Computed values

We ran LAK on BeZnS2 [P-4m2] and found that its computed smallest direct gap is 4.067 eV.

We ran PET-OMAD-S (machine-learned potential) on InAl2NAs2 [P3m1] (+3% biaxial strain in the (0001) plane) and found that its strain energy per atom is 17.80 meV/atom and its mean in-plane stress σ∥ (positive = tensile) is 4.538 GPa.

When antiperovskite PtCr3N is calculated with TPSS (remark: not the ground state; doubtful), the computed band gap Eg is 0.0 eV.

When Rh2Pt [I4/mmm] is calculated with SCAN, the volume per atom is 14 Å³ per atom.

When Mg2Al2Se5 [P-3m1] is calculated with r²SCAN+D3(BJ) (remark: without LO-TO splitting), the top zone-centre optical mode is 486 cm^-1.

When Ag2IrMg6 [P-3m1] is calculated with BEEF-vdW, the D(E) averaged from about 0.2 eV below to about 0.2 eV above EF is 0.390 states/eV per atom.

When SnAgSb [F-43m] (+2.25% uniaxial strain along [001]) is calculated with PET-OMat-S+D3(BJ) (machine-learned potential) (remark: without LO-TO splitting), the top zone-centre optical mode is 117 cm^-1.

When VMo2 [Cmcm] is calculated with r²SCAN, the λe-ph is 0.264 and the mean free path le of conduction electrons at 300 K is 14.87 nm.